Calculated properties

formula, case, theory, remark, result
"aqueous conversion of [Zn(C3H5NO2S)(H2O)2] (distorted trigonal bipyramidal, singlet, ligand bound by 1 amine N, 1 carboxyl O and 1 thiol S) to [Zn(C3H5NO2S)(H2O)3] (trigonal bipyramidal, singlet, ligand bound by 1 amine N and 1 thiol S)", "balanced by liquid water; ligand, in any protonation state: L-cysteinate", LC-ωPBE-D3(BJ)/SMD//B3LYP-D4 with no outer waters, not checked against measurements, standard Gibbs energy change at 25 °C 12.8 kJ/mol
gas-phase dipolar dissociation e⁻ + GaH(NH3) → GaH⁻ + NH3⁺ + e⁻, -, ωB97M-V//ωB97X-D3(BJ), not checked against measurements, thermochemical threshold energy at 0 K 10.44 eV
the gas-phase dissociative electron attachment e⁻ + SiMeF2 → SiMeF + F⁻, -, ωB97M-V//ωB97X-D3(BJ), not checked against measurements, thermochemical threshold energy at 0 K 1.68 eV
gaseous RuO3(OSi(OSiH3)3)(NH2), -, ωB97X-D3(BJ), "a species has a lower, rearranged form", dipole moment 2.51 D
amorphous Si3N4 slab bearing 4.3 NH2 and 4.3 NH per square nanometer of surface, "etch step (*N)3SiF + HCl(g) → (*N)2SiClF + *NH (HCl breaking the Si-N back bond), cleavage of the 1.74 Å bond of the Si initially coordinated by F at 1.61 Å and N at 1.74, 1.74 and 1.75 Å, cell area 1.16 nm²", r²SCAN+rVV10, "one patch of a glass that a learned potential made; one site of one small amorphous model; the saddle covers only a later part of the step; the surface is metastable, as it has a lower form; so low a frequency is only rough", lower bound on the transition state's imaginary frequency 156 cm-1
lone sodium atom on a free-standing one-layer GaSe membrane with one missing Se atom in the top face, -, RPBE on r²SCAN+rVV10 geometries, not checked against measurements, barrier to pass through the sheet from where it lands (from above) 2.94 eV; barrier to pass through the sheet from where it lands (from below) 3.02 eV
gas-phase reaction GaMe2(NHMe) → GaHMe2 + HN=CH2, -, ωB97M(2)//PBE0-D3(BJ), not checked against measurements, activation enthalpy at 298 K (one step) 166.1 kJ/mol
an O vacancy in amorphous In-Ga-Zn oxide (In:Ga:Zn = 1:2:1), mean over sites, HSE06, a learned potential made the glass; not checked against measurements, "lowest single-hop barrier (charge +2, the vacancy moves) 0.59 eV"
the gas-phase dissociative ionization e⁻ + SnMe2Br → SnMe2⁺ + Br + 2 e⁻, -, r²SCAN-D4//ωB97X-D3(BJ), not checked against measurements, thermochemical threshold energy at 0 K 10.23 eV
bare TiN(100) slab, "MoCl5 adsorbed on a full inhibitor layer of aniline (bound by aniline → C6H6N* + ½ H2; 4.5 per nm²), less one molecule per cell,, 10 Pa gas pressure, 1.78 nm² cell", transition-state theory on optB88-vdW//r²SCAN+rVV10, "not checked against measurements; the adsorbed precursor is ionized, so this holds only at about one per cell; with estimated vibrations", "log10 of the equilibrium fractional coverage by the intact molecule, ignoring reactions (400 °C) -3.2"
the gas-phase dissociative ionization e⁻ + GeH3(vinyl) → GeH3 + C2H3⁺ + 2 e⁻, -, ωB97M-V//ωB97X-D3(BJ), not checked against measurements, thermochemical threshold energy at 0 K 12.08 eV
pristine monoclinic ZrO2(-111), "C atom (in C4F4; bonded to 2 F and C, and to O of the surface) of reacted hexafluorobutadiene (split into C4F4 (on O and Zr) and 2 × F (on Zr)), 0.75 nm⁻² coverage", r²SCAN on r²SCAN+rVV10 geometries, other products may be lower, "Bader charge of C (ground state) 1.64 e; Bader charge of C (with the core hole, counting its charge) 0.59 e; adsorbate's gain of Bader electrons with the core hole (which overstates the charge transfer) 0.82"